According to SevenNet-l3i5 (machine-learned potential), rhombohedral K2BiPb3 (space group R-3m, No. 166) has a ΔEf of -0.25 eV atom⁻¹.

At the PBE+U level, tetragonal La2Ag2V3O10 (space group I4/mmm, No. 139) shows a ΔEf of -2.52 eV atom⁻¹.

At the PET-MAD-S 1.6 (machine-learned potential) level, hexagonal TiSi2C3 (space group P63mc, No. 186) shows a ΔEf of -0.26 eV atom⁻¹.

At the MACE-MPA-0 (machine-learned potential) level, trigonal YGa2N3 (space group P-3m1, No. 164) shows a ΔEf of -0.49 eV atom⁻¹.

According to PET-OMat-S (machine-learned potential), NbTaW2 (space group Cmm2) has a ΔEf of -0.04 eV atom⁻¹.

At the DFT-LDA level, orthorhombic nickel monosilicide (space group Pnma, No. 62) shows a ΔEf of -0.55 eV atom⁻¹. When it is measured, the formation enthalpy is -85.3 kJ/mol (298 K).

At the GGA-PBEsol level, T1-phase sodium niobate shows a ΔEf of -2.57 eV atom⁻¹. In experiments on NaNbO3 (Pbcm), the formation enthalpy is -1315.9 kJ/mol (298 K).

At the PBE+D3(BJ) level, hexagonal WSSe (space group P-6m2, No. 187) shows a ΔEf of -0.75 eV atom⁻¹.

According to MS2, Ca2La (space group Fd-3m) has a ΔEf of 0.30 eV atom⁻¹.

At the rSCAN level, monoclinic Sn9Si7 (space group Pm, No. 6) (remark: doubtful: it includes the strain energy of another functional's geometry) shows a ΔEf of 0.18 eV atom⁻¹.

At the GGA-PBEsol level, trigonal Al3Cu2 (space group P-3m1, No. 164) shows a ΔEf of -0.17 eV atom⁻¹.

At the SCAN level, rock-salt PbSe (space group Fm-3m) (remark: doubtful: it includes the strain energy of another functional's geometry) shows a ΔEf of -0.57 eV atom⁻¹. In experiments on it, the formation enthalpy is -103 kJ/mol (cubic).

According to r²SCAN, TiNbO4 (space group I-4m2) (remark: doubtful: it includes the strain energy of another functional's geometry) has a ΔEf of -2.95 eV atom⁻¹.

At the GGA-PBEsol level, monoclinic TaNb2C3 (space group C2/m, No. 12) shows a ΔEf of -0.55 eV atom⁻¹.

According to GGA-PBE, hexagonal titanium orthosilicate (TiSiO4) (space group P63mc, No. 186) has a ΔEf of -2.93 eV atom⁻¹.

At the GGA-PBE level, GeBiSbSe4 (space group I-4m2) shows a ΔEf of -0.19 eV atom⁻¹.